free-standing (011) slab of polar orthorhombic (Pca21) ZrO2 with 8 cation layers, polarized along c, with F⁻ adsorbates on the positive surface and fluorine substituted for oxygen on the negative, each at a coverage of 2 per 38 Å² by PBEsol on r²SCAN+rVV10 geometries (remark: not checked against measurements; includes the effect of the field from its faces' net charge; it may have no barrier to the lower form; only metastable) → area-normalized excess energy ΔE/2A (average of both faces, relative to the crystal and free HF and H2O at 0 K) 0.583 J/m2, formation energy relative to bulk monoclinic P21/c and gas-phase HF and H2O at 0 K 224.3 meV per cation
isolated slab with 8 metal-atom layers built from bulk P42/nmc HfO2 in the (100) orientation, Miller indices referred to a 3.6 × 3.6 × 5.2 Å cell, under +1.5% biaxial strain, clean surfaces by PBEsol in Quantum ESPRESSO on r²SCAN+rVV10 geometries (remark: not checked against measurements; the film left that phase as it relaxed, and what it became depends on the search) → surface excess energy per unit area, averaged over both sides and referenced to the equally strained crystal 1.243 J/m2
isolated slab with 8 metal-atom layers built from bulk P42/nmc Hf0.5Zr0.5O2 in the (112) orientation, indexed with a = 3.6 Å, b = 3.6 Å, c = 5.2 Å, alternating Hf/Zr layers, coverage of 5 H2O per 37 Å² surface cell on each side by LDA on r²SCAN+rVV10 geometries (remark: not checked against measurements; the film left that phase as it relaxed, and what it became depends on the search) → surface excess energy per unit area relative to the parent crystal and gaseous H2O at 0 K, averaged over both sides -1.763 J/m2, E_rel w.r.t. monoclinic P21/c bulk and H2O(g) at 0 K -419.8 meV per cation